{"formula": "germanium carbide", "case": "two-dimensional (2D) nanosheet", "xc": "PBEsol", "ionization potential (IP) [eV]": 4.93}
{"formula": "Mn3Cd3O8", "sg": "C2/m, #12", "case": "-0.75% uniaxial deformation along [010]", "xc": "PBEsol", "remark": "doubtful", "DOS within ~0.4 eV of E_F [states/eV per atom]": 0.263, "spin polarisation near the Fermi level [%]": -24.27}